Computed values

With DFT-r2SCAN, we obtain for potassium octafluorotantalate (K3TaF8) (space group P6_3mc) a per-axis rms displacement of K atoms from equilibrium at 298 K of 0.139 Å, a per-axis rms displacement of Ta atoms from equilibrium at 298 K of 0.108 Å and a per-axis rms displacement of F atoms from equilibrium at 298 K of 0.158 Å.

Calculations on hexagonal Mn3Sn with DFT-r2SCAN yield a per-axis rms displacement of Mn atoms from equilibrium at 298 K of 0.088 Å and a per-axis rms displacement of Sn atoms from equilibrium at 298 K of 0.078 Å.

Calculations on double perovskite LiLa2NbO6 with DFT-r2SCAN yield a per-axis rms displacement of Li atoms from equilibrium at 298 K of 0.134 Å, a per-axis rms displacement of La atoms from equilibrium at 298 K of 0.083 Å, a per-axis rms displacement of Nb atoms from equilibrium at 298 K of 0.070 Å and a per-axis rms displacement of O atoms from equilibrium at 298 K of 0.092 Å.

With DFT-r2SCAN, we obtain for NiCu (space group P63/mmc) a per-axis rms displacement of Ni atoms from equilibrium at 298 K of 0.070 Å and a per-axis rms displacement of Cu atoms from equilibrium at 298 K of 0.071 Å.